monoclinic cupric fluoride(0 0 1) (P2₁/c), t_film = 7.0 Å by PET-MAD-S 1.6 (machine-learned potential) → surface energy 0.84 J/m²
ordered W₀.₂₅Mo₀.₇₅(0001) (R3̄m), t_film = 4.6 Å by DFT-LDA (remark: doubtful: it includes the strain energy of another functional's geometry) → surface energy 3.67 J/m²
Nb2CN (P3m1), (11-20) surface, 8.3 Å film by GGA-PBE → surface energy 1.43 J/m²
NiCu (C2/m), (001) surface, 4.2 Å film by EAM (force field) → surface energy 2.76 J/m²
ordered W₀.₆Mo₀.₄(0 1 0) (Fmmm), t_film = 9.0 Å by PW91 (remark: doubtful: it includes the strain energy of another functional's geometry) → surface energy 3.04 J/m²
ordered Cd₀.₅Zn₀.₅S₀.₇₅Te₀.₂₅(112̄0) (P3m1), t_film = 8.1 Å by PBEsol+D3 (remark: doubtful: it includes the strain energy of another functional's geometry) → surface energy 0.44 J/m²
La₂SSe₂(112̄0) (P6̄m2), t_film = 4.6 Å by r²SCAN (remark: doubtful: it includes the strain energy of another functional's geometry) → surface energy 0.49 J/m²
TiGeO4 (Imm2), (100) surface, 3.7 Å film by PET-OMat-S (machine-learned potential) → surface energy 0.31 J/m²
CGeSi₂(1 0 0) (P4̄m2), t_film = 15.6 Å by r²SCAN (remark: doubtful: it includes the strain energy of another functional's geometry) → surface energy 0.62 J/m²
ordered Ga₀.₅Al₀.₅Sb(0 1 0) (Pmc2₁), t_film = 15.2 Å by GGA-PBE → surface energy 0.46 J/m²
wurtzite cadmium telluride(101̄0) (P6₃mc), t_film = 4.0 Å by PET-OMat-S (machine-learned potential) → surface energy 0.16 J/m²
zinc(II) selenide (ZnSe), (1 1 0)-oriented surface, t_film = 15.9 Å by r²SCAN+D3(BJ) (remark: doubtful: it includes the strain energy of another functional's geometry) → surface energy 0.57 J/m²; vs experiment: surface energy 0.6 J/m² ((110) face, fracture energy, fracture experiments)
ordered Hg₀.₂Mg₀.₈Te(1 0 0) (I4̄), t_film = 10.2 Å by GGA-PBEsol → surface energy 0.47 J/m²
GeIrNiSi(1 1 0) (Pmm2), t_film = 4.5 Å by r²SCAN+rVV10 (remark: doubtful: it includes the strain energy of another functional's geometry) → surface energy 1.36 J/m²
Ga₂LiRu(1 1 0) (Fm3̄m), t_film = 4.3 Å by GGA-PBEsol (remark: doubtful: it includes the strain energy of another functional's geometry) → surface energy 1.10 J/m²
rock salt indium monotelluride(0 0 1), t_film = 6.3 Å by GGA-PBE → surface energy 0.11 J/m²